Simulation summary

formula  symmetry  system  functional  remark  result
hexagonal Ag3Au2La3  P-62m, no. 189  -  r²SCAN  -  DOS near E_F (about ±0.4 eV) 0.729 states/eV per atom
tetragonal Pd6SbZr  P4/mmm, no. 123  -  SCAN+rVV10  -  DOS near E_F (about ±0.4 eV) 0.418 states/eV per atom
A15 IrTi3  Pm-3n, no. 223  Ir-site Mg, 25% Mg doping  revTPSS  -  DOS near E_F (about ±0.4 eV) 1.395 states/eV per atom
hexagonal CGaHf2  P63/mmc, no. 194  -  HISS  -  DOS near E_F (about ±0.4 eV) 0.228 states/eV per atom
tetragonal LaRhScSi2  I-4m2, no. 119  neutral Rh vacancy, supercell size: 25 atoms  SCAN+rVV10  -  DOS near E_F (about ±0.4 eV) 0.406 states/eV per atom
monoclinic Ca2GeRhSn  C2/m, no. 12  neutral Rh vacancy, supercell size: 30 atoms  HSE  -  DOS near E_F (about ±0.4 eV) 0.370 states/eV per atom
cubic Co5Hf  F-43m, no. 216  neutral Co vacancy (16-fold site), supercell size: 24 atoms  MGGAC  -  DOS near E_F (about ±0.4 eV) 0.805 states/eV per atom; spin polarisation near the Fermi level -53.46 %; total magnetization of the cell 28.24 μ_B; largest local magnetic moment (spin contribution) 1.882 μ_B
trigonal Ag3Al3Cu2  P3m1, no. 156  neutral Cu on the Al site (next to 3 Ag and 9 Al), supercell size: 32 atoms  HSE  -  DOS near E_F (about ±0.4 eV) 0.254 states/eV per atom
Fe3Ge  Pm-3m  Na substituting for Fe, 1 in 24  GGA-PBEsol  -  DOS near E_F (about ±0.4 eV) 0.887 states/eV per atom; spin polarisation near the Fermi level -50.00 %; total magnetization of the cell 47.46 μ_B; largest local magnetic moment (spin contribution) 2.206 μ_B
tetragonal InSr4Zn  P4/mmm, no. 123  neutral Sr vacancy (4-fold site), supercell size: 24 atoms  GGA-PBEsol  doubtful: a label or description may not fit the structure that was computed  DOS near E_F (about ±0.4 eV) 0.831 states/eV per atom
Mn6IrCo  P-6m2  -  optB88-vdW  -  DOS near E_F (about ±0.4 eV) 1.129 states/eV per atom
trigonal InIr2O6  P-31m, no. 162  neutral He interstitial, supercell size: 27 atoms  GGA-PBEsol  -  DOS near E_F (about ±0.4 eV) 0.694 states/eV per atom; spin polarisation near the Fermi level -1.70 %; total magnetization of the cell 2.648 μ_B; largest local magnetic moment (spin contribution) 0.220 μ_B
hexagonal HfInZr6  P-6m2, no. 187  Zr-site Ta (site 1 of 2), 16.7% Ta doping  HSE  -  DOS near E_F (about ±0.4 eV) 0.676 states/eV per atom
trigonal BaS3Sc2  P-3m1, no. 164  -  DFT-LDA  -  DOS near E_F (about ±0.4 eV) 0.438 states/eV per atom
Ir3InB  Pm-3m  -  vdW-DF3-opt1  -  DOS near E_F (about ±0.4 eV) 0.411 states/eV per atom
tetragonal Al5CuHf  P4/mmm, no. 123  Cu-site Mn, 1 of 4 replaced  r²SCAN  -  DOS near E_F (about ±0.4 eV) 0.332 states/eV per atom
monoclinic InS2Se2Ta2  Cm, no. 8  neutral Se on the In site, supercell size: 35 atoms  vdW-DF-C09  -  DOS near E_F (about ±0.4 eV) 0.448 states/eV per atom
orthorhombic Ru5Si3  Pbam, no. 55  Ru-site Bi (next to 8 Ru and 6 Si), 1 of 20 replaced  r²SCAN  -  DOS near E_F (about ±0.4 eV) 0.556 states/eV per atom
TiAl3-type Ga3Hf  -  Ga-site In (site 2 of 2), 1 of 27 replaced  r2SCAN+SOC  -  DOS near E_F (about ±0.4 eV) 0.253 states/eV per atom
trigonal Au3In3PdSn3  P3m1, no. 156  -  r²SCAN  doubtful  DOS near E_F (about ±0.4 eV) 0.309 states/eV per atom
orthorhombic Si8Ti3W  C222, no. 21  neutral Si vacancy (next to 5 Si, 3 Ti and 2 W), supercell size: 24 atoms  HSE  -  DOS near E_F (about ±0.4 eV) 0.307 states/eV per atom
cubic FeMnPtTi  F-43m, no. 216  neutral Mn vacancy, supercell size: 32 atoms  r²SCAN  doubtful  DOS near E_F (about ±0.4 eV) 0.623 states/eV per atom; spin polarisation near the Fermi level -16.52 %; total magnetization of the cell 35.77 μ_B; largest local magnetic moment (spin contribution) 3.597 μ_B
rhombohedral Al3Co3Ga  R-3m, no. 166  neutral Al on the Ga site, supercell size: 28 atoms  r²SCAN  -  DOS near E_F (about ±0.4 eV) 0.400 states/eV per atom; spin polarisation near the Fermi level 26.57 %; total magnetization of the cell 4.198 μ_B; largest local magnetic moment (spin contribution) 0.425 μ_B
Y3IrPdAgIn3  P3  -  OFR2  -  DOS near E_F (about ±0.4 eV) 0.555 states/eV per atom
monoclinic Si8Ta2TiV  C2, no. 5  -  GGA-PBEsol  -  DOS near E_F (about ±0.4 eV) 0.472 states/eV per atom
monoclinic LaRu2YZn  Cm, no. 8  Y-site Hf, 1 of 6 replaced  r2SCAN+SOC  -  DOS near E_F (about ±0.4 eV) 0.707 states/eV per atom
MgPt12Ga3  P4/mmm  neutral Ga vacancy (site 1 of 2), 32-atom cell  SOGGA  -  DOS near E_F (about ±0.4 eV) 0.716 states/eV per atom
tetragonal Ba2CaSr  P4/mmm, no. 123  Sr-site La, 1 of 8 replaced  r²SCAN  -  DOS near E_F (about ±0.4 eV) 1.491 states/eV per atom
trigonal HfTe6TiZr  P3m1, no. 156  Hf-site Ta, 1 of 4 replaced  HSE06+D3(BJ)  -  DOS near E_F (about ±0.4 eV) 0.282 states/eV per atom
orthorhombic Ir3Rh  Fmmm, no. 69  -  SCAN+rVV10  -  DOS near E_F (about ±0.4 eV) 0.886 states/eV per atom
monoclinic GeRhSc2Si  C2/m, no. 12  neutral Sc vacancy (6-fold site), supercell size: 30 atoms  r²SCAN  -  DOS near E_F (about ±0.4 eV) 0.485 states/eV per atom
triclinic In7Sc3  P-1, no. 2  Sc-site Hf (next to 10 In and 2 Sc), 1 of 9 replaced  WC  -  DOS near E_F (about ±0.4 eV) 0.518 states/eV per atom